DFT results

PET-OMAD-S (machine-learned potential) predicts that KYAg₁₀ [P6/mmm] (-1.6% uniaxial strain along [1-100]) has a V/N of 20.1 A^3/atom. DFT-PBEsol predicts that TaVS₅ [I4mm] (at 1 GPa) has a V/N of 30.5 A^3/atom.